compound; space group; functional; electron effective mass [m_e]
CsPbCrF6; #74; r2SCAN+U; 2.30